With DFT-r2SCAN, we obtain for the Σ43 (335)[1-10] symmetric tilt grain boundary in fcc Ir a nearest-neighbor Ir-Ir distance (shortest) of 2.59 Å.